With DFT (r2SCAN), we obtain for the Nb2Ba4O9 (0001) surface (P63/m) (terminated by half a layer of Ba over 3 O) a perpendicular relaxation of the outermost barium atoms away from the slab's central plane of -0.31 Å. With DFT (r2SCAN), we obtain for the wurtzite-derived zinc silicon nitride (0 1 0) surface (terminated by N over ZnSi) a perpendicular relaxation of the outermost nitrogen atoms away from the slab's central plane of 0.03 Å. With r²SCAN+rVV10, we obtain for the SiAsTe3 (0001) surface (R-3) (terminated by 3 Te over Si) a perpendicular relaxation of the outermost tellurium atoms away from the slab's central plane of 0.01 Å. With DFT (r2SCAN), we obtain for the Sc4AsS3 (1 0 0) surface (I4/mmm) (terminated by Sc4AsS3 over Sc4AsS3) a perpendicular relaxation of the outermost scandium atoms away from the slab's central plane of -0.20 Å, a perpendicular relaxation of the outermost arsenic atoms away from the slab's central plane of 0.29 Å and a perpendicular relaxation of the outermost sulfur atoms away from the slab's central plane of 0.05 Å.